Crystal	Case	Method	Remark	Result
amorphous In-Ga-Zn oxide (In:Ga:Zn = 1:4:1)	O atom (bonded to 1 In and 2 Ga at 1.83 to 2.09 Å), defect-free, quenched sample 5	HSE06 on r2SCAN geometries	such values missed their lab check; a learned potential made the glass	nuclear quadrupole coupling constant C_Q of ¹⁷O 5.95 MHz
gaseous YCl2(NMe2)	name: dichloro(dimethylamido)yttrium	ωB97M-V//ωB97X-D3(BJ)	not checked against measurements	first vertical ionization energy 8.53 eV; adiabatic ionisation energy 7.89 eV; vertical electron affinity 0.76 eV; adiabatic electron affinity 0.93 eV; VDE of the anion 1.11 eV
Ni(tmeda)(C2H4)Cl adsorbed on Ni(111)	tmeda: tetramethylethylenediamine	rev-vdW-DF2	some starts fell apart, so it may be short-lived	shortest N–Ni bond length between adsorbate and surface 2.23 Å
a-In-Zn-O (cation ratio In:Zn = 1:2)	Zn atom (bonded to 4 O; 3.52 Å from the defect) at an O vacancy holding one H (charge -1; as H on metal; the missing O was bonded to 2 In and 2 Zn; nearest metals In at 1.9 Å, Zn at 2.1 Å, Zn at 2.1 Å, In at 2.2 Å and Zn at 3.5 Å)	HSE06 on r2SCAN geometries	such values missed their lab check; a learned potential made the glass; it may ionize in a larger cell; metals trap two of the electrons, and in HSE06 such forms are almost never as stable as charge +1; the sign means little, as η is near 1	electric quadrupole interaction constant C_Q(⁶⁷Zn) -19.8 MHz